Computed values

ordered Sn0.5Ge0.5Sb2Te4 in C2/m, 2D sheet, 1 layer by DFT-LDA -> calculated min. direct gap 0.800 eV
tetragonal GeO2 (001), 11.6 Å film by HSE06@PBE -> calculated min. direct gap 2.428 eV; vs experimental value: bulk GeO2 (rutile, P42/mnm): band gap = 4.68 eV
Hf2ZrS6 in C2/m, 2D sheet, 2 layers by HSE06@PBE -> calculated min. direct gap 2.187 eV
ordered SnS0.5Se0.5 in P2_1/m by HSE03 -> calculated min. direct gap 1.139 eV